DFT results

compound & space group & system & functional & remark & net spin moment [μB/atom] & measured \\
\hline
MgLaMn$_{2}$Al & F222 & - & LDA & - & 0.44 & - \\
TiVS$_{4}$ & P2/m & - & vdW-DF-C09 & - & 0.04 & - \\
EuLaZnIn & Imm2 & - & HSE12s & - & 1.80 & - \\
Fe$_{2}$O$_{5}$ & C2/m & - & HSE03 & not the ground state & 0.99 & - \\
MnTe$_{2}$ & P$\bar{3}$m1 & on the lattice of VTe2 & BEEF-vdW & doubtful: it relaxed to a cell whose proportions differ from the given one's by over 8% & 0.97 & - \\
Pb$_{2}$Fe$_{2}$OS$_{2}$F$_{2}$ & I4/mmm & at 4 GPa & r2SCAN+rVV10 & - & 0.89 & - \\
ErCoCu & Imma & - & HSE12 & doubtful: it relaxed to a cell whose proportions differ from the given one's by over 8% & 1.37 & - \\
LaFeF$_{6}$ & Fm$\bar{3}$m & +1.6% biaxial strain in the (110) plane & HSE & - & 0.62 & - \\
Sr$_{2}$Mn$_{3}$As$_{2}$O$_{2}$ & I$\bar{4}$m2 & on the lattice of Ba2Mn3As2O2 & GGA-PBEsol & - & 0.47 & - \\
CaMnF$_{6}$ & R$\bar{3}$m & - & LDA+U & - & 0.38 & - \\
Co$_{2}$NiAl$_{2}$ & R3m & - & optPBE-vdW & - & 0.37 & - \\
RhNi3 & I4/mmm & - & HSE & doubtful: the cell isn't fully relaxed & 0.90 & - \\
FrMnBr3 & P63/mmc & - & DD-PBE0 & not the ground state & 1.00 & - \\
layered perovskite Sr$_{2}$VO$_{4}$ & - & - & rMS-RPBEl & - & 0.14 & - \\
CsCl-type CoSi & Pm$\bar{3}$m & +2.25% shear strain between [001] and [110] & r²SCAN & - & 0.47 & - \\
Cu$_{2}$CoSiSe$_{4}$ & Fmm2 & - & HSE & - & 0.00 & - \\
Sc$_{2}$MnNiAu$_{8}$ & I4/mmm & - & AM05 & - & 0.32 & - \\
BaSrCaFeSe$_{6}$ & F$\bar{4}$3m & - & optB88-vdW+SOC & - & 0.26 & - \\
L21 Co$_{2}$MnGa & - & +1.6% uniaxial strain along [110] & GGA-PBEsol & - & 1.02 & unstrained Co2MnGa (cubic Heusler, Fm-3m): saturation moment per atom = 1.01 μB \\
ErTeF & P4/nmm & - & PBEsol+U & - & 0.76 & - \\
Mn$_{2}$PtGe & P4/mmm & - & GGA-PBEsol & - & 1.24 & - \\
MnZn$_{3}$N & P4/mmm & - & PBEsol+SOC & - & 0.57 & - \\
Zn$_{3}$CoN & P4/mmm & -2% uniaxial strain along [001] & LDA & - & 0.04 & - \\
V4S3O3 & C2 & - & BLYP & - & 0.80 & - \\
FeNiCu$_{2}$ & P4mm & - & HSE & - & 0.96 & - \\
CaCo$_{2}$O$_{6}$ & P$\bar{3}$1m & +2.25% uniaxial strain along [11-20], other dimensions held & HSE & - & 0.44 & - \\
CoMn$_{3}$Ni$_{4}$ & P4/mmm & +2.4% uniaxial strain along [110] & GGA-PBEsol & not the ground state & 0.99 & - \\
AgMnInTe$_{3}$ & P1 & +3% biaxial strain in the (100) plane, other dimensions held & r2SCAN+rVV10 & - & 0.00 & - \\
TaNbCo$_{4}$Al$_{6}$ & I4/mmm & on the lattice of TaNbRh4Al6 & optPBE-vdW & - & 0.06 & - \\
CoPtAl$_{2}$ & P2$_{1}$ & - & rVV10 & - & 0.19 & - \\
Mn$_{2}$STe & Pmn2$_{1}$ & at 1.5 GPa & HSE & - & 2.50 & - \\
CaTi$_{2}$Cu$_{3}$ & P4/mmm & on the lattice of CaTi2Ir3 & MS1 & - & 0.27 & - \\